Calculated properties

Crystal & Space group & Case & Functional & Formation energy [eV per atom] \\
\hline
SrMg$_{23}$O$_{24}$ & Cmmm, #65 & - & DFT-HSE06 & -2.74 \\
NiMo4S8 & P63mc & - & DFT-r2SCAN & -0.87 \\
TiNbTe4 & P21/m & - & r2SCAN+D4 & -0.68 \\
HfTi$_4$Re$_3$Cd$_2$ & P4mm, #99 & - & r2SCAN+rVV10 & -0.28 \\
Mg$_{11}$Zn$_4$ScS$_{16}$ & I4/mmm, #139 & - & DFT-PBEsol & -1.28 \\
La2Ni2Br & P-6m2 & - & DFT-r2SCAN & -0.90 \\
BiAlGeO$_6$ & P312, #149 & - & r2SCAN+rVV10 & -1.93 \\
IrSi$_2$ & Pbca, #61 & - & DFT-r2SCAN & -0.52 \\
CaPtO$_3$ & R$\bar{3}$, #148 & spin polarization neglected & DFT-r2SCAN & -1.72 \\
Al$_7$C$_3$N$_3$ & P6$_3$mc, #186 & - & DFT-r2SCAN & -0.76 \\
Sr$_4$Bi$_2$O & I4mm, #107 & - & r2SCAN+rVV10 & -1.74 \\
Ba$_6$Sn$_7$S$_{20}$ & C2/c, #15 & - & r2SCAN+rVV10 & -1.28 \\
Sc2Mo3O12 & Pbcn & - & DFT-r2SCAN & -2.67 \\
YZrGe$_2$ & Pbcm, #57 & - & r2SCAN+rVV10 & -0.94 \\
Li$_2$WN$_2$ & P6$_3$/mmc, #194 & - & DFT-r2SCAN & -0.80 \\
Hf3Pb2C2 & P-6m2 & - & DFT-r2SCAN & -0.73 \\